formula	symmetry	case	functional	remark	result
(10-11)-oriented intermetallic Mg2In3 surface	R-3m	11.5-Å-thick slab	DFT (r2SCAN)	-	computed energy gap 0.00 eV
M-type TaLuO4	-	point defect Al_Ta, substituted fraction x = 1/4	r2SCAN+rVV10	-	substitution energy 5.52 eV
AlB2-type HfB2	-	point defect Ta_Hf, substituted fraction x = 1/8	DFT (r2SCAN)	-	substitution energy 1.05 eV
Zn5Cd2S6Te	R3m	point defect Vac_Cd^{×} (site 2 of 2), 42-atom host supercell	MS-PBEl	-	computed widest DOS gap near the Fermi level EF 1.327 eV; computed energy gap between occupied and unoccupied states 0.000 eV
Ti6N2O	P-31m	-	SG4	-	density of states N(E) averaged over approximately EF ± 0.4 eV 0.753 states/eV per atom
intermetallic Sc2Mn3Al	R-3m	point defect Vac_Al^{×}, pure-element reservoirs, 24-atom supercell	DFT (r2SCAN)	-	defect formation energy 3.00 eV
L12 Cu3Au	-	point defect In_Au, substituted fraction x = 1/8	hybrid DFT (HSE06)	doubtful	substitution energy 0.31 eV
hafnium zirconium titanium nitride Hf3Zr3TiN7	I4mm	-	DFT (PBEsol)	-	density of states N(E) averaged over approximately EF ± 0.4 eV 0.336 states/eV per atom
intermetallic Ta2WMo8	C2/m	-	PET-OMat-S (machine-learned potential)	-	average volume per atom 16.2 Å³ per atom
Na2TlFeO4	P2/m	Hf substituting for Tl, 1 in 4	DFT (PBEsol)	doubtful	net magnetic moment of the simulation cell (spin only) 0.000 Bohr magnetons; max. atomic spin moment ms 3.725 Bohr magnetons
In3PAsSb	P-4m2	-	r2SCAN+D3(BJ)	-	computed energy gap between occupied and unoccupied states 0.061 eV
cesium lanthanum iodide Cs3LaI6	P42/m	point defect Rb_Cs (next to 2 Cs and 8 I), substituted fraction x = 1/12	hybrid DFT (HSE06)	-	unit cell dimension a 10.77 angstrom; unit-cell parameter c 8.912 angstrom; average nearest-neighbor distance at the 10-coordinate dopant site 4.028 angstrom; ΔV/V (per-atom volumes) -0.441 %